Computed values

We ran PBEsol at r2SCAN's lattice on a nearest-neighbor F_i–B_C pair in 4H-SiC (P6_3mc) (4H structure, net charge +4, Cs-symmetric geometry) and found that its average B–C bond length (3 bonds of the defect B, 96-site supercell, single k-point) is 1.748 Å and its shortest F–Si bond length at the defect (96-site supercell, single k-point) is 1.749 Å.